amorphous In-Zn oxide (In:Zn = 1:5), Zn atom (bonded to 4 O; 3.81 Å from the defect) at an O vacancy holding two H (charge +2; as one H on metal and a hydroxyl; the missing O was bonded to 2 In and 2 Zn; nearest metals Zn at 1.8 Å, In at 2.4 Å, In at 2.4 Å, Zn at 2.8 Å and Zn at 3.6 Å) by LAK on r2SCAN geometries (remark: such values missed their lab check; a learned potential made the glass) → ⁶⁷Zn NQCC (C_Q) 17.2 MHz
amorphous Ga-Zn oxide (Ga:Zn = 1:5), Zn atom (bonded to 3 O at 1.88 to 1.90 Å), defect-free, quenched sample 4 by HSE06 on r2SCAN geometries (remark: such values missed their lab check; a learned potential made the glass) → ⁶⁷Zn NQCC (C_Q) 57.2 MHz